Computed values

According to PBEsol, Al,F-codoped monoclinic HfO₂ (P21/c) with Al on 6.25% of cation sites and F on 3.12% of anion sites (no applied stress, one SQS realization with cell contents Hf₃₀Al₂O₆₂F₂) (remark: not checked against measurements) has a computed band gap (counting any defect levels) of 3.96 eV.
At the r2SCAN+rVV10//rev-vdW-DF2 level, MoOCl₄ on the (110) surface of molybdenum precovered with 5.3 chlorine atoms per nm² (1.12 nm² surface supercell) (remark: the same calculation in rev-vdW-DF2 missed its lab check on clean surfaces; the layer rearranges into a higher form than its reference, and a lower one may exist; it may split as it lands; an adsorbed state may be short-lived) shows a change in adsorption energy from the clean surface (positive if weaker) of 1.69 eV.
At the ωB97M-V//r2SCAN+rVV10 level, the reaction O-HfBr3* + H2O → O-HfBr2(OH)* + HBr (co-reactant's ligand exchange; following O-H* + HfBr4 → O-HfBr3* + HBr; the grafted Hf is bonded to two O and one OH of the surface) on hydroxylated monoclinic HfO2(-111), with 2.3 terminal OH and 2.3 bridging OH per nm² (1.31 nm² cell) (remark: r2SCAN+rVV10 missed its lab check on barriers; a higher saddle may lie on the way; a lower path may exist; other bonds change too; the barrier may be largely the molecule's release from another site) shows an activation barrier (from the adsorbed state) of 1.58 eV, a transition-state energy (relative to the separated reactants) of -0.10 eV, a reverse barrier (from an intermediate) of 0.62 eV and an overall barrier (largest rise from any state to a later one, desorption included) of 1.83 eV.
At the rev-vdW-DF2 level, a single Co adatom on bare tetragonal W2N(001), of the β-Mo2N type (remark: the surface is metastable, as it has a lower form) shows a distance to the nearest N atom (at the easiest hop's saddle) of 2.31 Å, a height above the clean surface's outermost atom (at the easiest hop's saddle) of 1.54 Å, a Bader charge (at the easiest hop's saddle) of -0.14 e and a magnitude of its Hirshfeld spin moment (at the easiest hop's saddle) of 1.35 μB.
According to transition-state theory on r2SCAN+rVV10, tetrakis(ethylmethylamido)hafnium adsorbed on a full inhibitor layer of acetylacetone (enol) (bound by Hacac → C5H7O2* + ½ H2; 2.5 per nm²), less one molecule per cell, on clean Ru(0001) (1.57 nm² surface unit cell) (remark: not checked against measurements; with estimated vibrations) has a Arrhenius activation energy of molecular desorption (250 °C) of 1.28 eV, a log10 of the prefactor of molecular desorption in s⁻¹ (250 °C) of 20.4, a log10 of the rate constant of molecular desorption in s⁻¹ (150 °C) of 5.2, a log10 of the rate constant of molecular desorption in s⁻¹ (250 °C) of 8.1 and a log10 of the rate constant of molecular desorption in s⁻¹ (350 °C) of 10.1.
According to HSE06, Ni replacing Zr in monoclinic ZrO₂ (remark: this method missed its lab check on levels) has an emission width at 300 K (electron capture at charge -1) of 0.74 eV.
According to r2SCAN on r2SCAN+rVV10 geometries, a surface O atom (bonded to 2 Si, and to Hf of the adsorbate; 0.8 Å below the adsorbate-free surface's top heavy atom) beside intact adsorbed Hf(OMe)4 on dried amorphous SiO2, with strained, exposed Si and 1.4 free OH per nm² (coverage 0.69 per nm²) (remark: one small patch, and a learned potential made the glass; the surface is metastable, as it has a lower form; at best metastable, as a reacted form is lower) has a Bader charge of O (ground state) of -1.52 e and a Bader charge of O (with the core hole, counting its charge) of -0.89 e.
According to r2SCAN, the intrinsic (111) fault in a sphalerite-structure In₀.₅Ga₀.₅P random alloy (in the absence of segregation) has an expansion normal to the fault of 0.024 Å.
According to transition-state theory on optB88-vdW//r2SCAN+rVV10, trimethylaluminium adsorbed on a-Al₂O₃ (7.2 OH/nm²) (1.11 nm² surface unit cell) (remark: not checked against measurements; includes a surface proton's move; one patch of a glass that a learned potential made; the slab has a lower form) has a Arrhenius activation energy of molecular desorption (250 °C) of 1.64 eV, a log10 of the rate constant of molecular desorption in s⁻¹ (150 °C) of -0.9, a log10 of the rate constant of molecular desorption in s⁻¹ (250 °C) of 2.9, a log10 of the rate constant of molecular desorption in s⁻¹ (350 °C) of 5.4 and a log10 of the rate constant of molecular desorption in s⁻¹ (450 °C) of 7.2.
At the ωB97M-V/SMD//B3LYP-D4 level, the aqueous cleavage of the Si-N bond of Si(NH2)(OH)2-N(SiH3)2 (a cluster model of silicon nitride) by HF2⁻ (3 further explicit waters, etchant at 1 mol/L, associative path) (remark: this method missed its lab check; probably overstates the barrier, as another protonated group would leave first; ωB97M-V's Si-N barriers are far below those from measured etch rates) shows a gas-phase electronic part of the Gibbs energy barrier at 25 °C of 64.9 kJ/mol, a continuum solvation part of the Gibbs energy barrier at 25 °C of -2.9 kJ/mol, a zero-point part of the Gibbs energy barrier at 25 °C of -4.6 kJ/mol, a thermal enthalpy part of the Gibbs energy barrier at 25 °C of -4.0 kJ/mol and an entropic (-TΔS) part of the Gibbs energy barrier at 25 °C of 8.5 kJ/mol.
At the PBE0-D3(BJ)//ωB97X-D3(BJ) level, ReO⁺ formation from gas-phase ReOBr (e⁻ + ReOBr → ReO⁺ + Br + 2e⁻) (remark: not checked against measurements; a ground state's spin is unsure) shows a thermochemical threshold energy at 0 K of 12.54 eV.
According to HSE06-D3//r2SCAN+rVV10, HF adsorbate on β-phase Si₃N₄(0001) with 6.0 Cl and 6.0 NH per nm² (coverage 0.67 per nm², reacted: split into F (on Si) and HCl (with Cl from the surface, unbound), 1 F-H bond opened) (remark: not checked against measurements; other products may be lower) has a reactive adsorption energy from the gas (negative if exothermic) of -0.69 eV.